DFT results

crystal & space group & functional & energy of mixing from InP and InAs in the F-43m structure [meV/atom] \\
\hline
In2AsP & P-4m2 & r2SCAN+D3(BJ) & 5.545 \\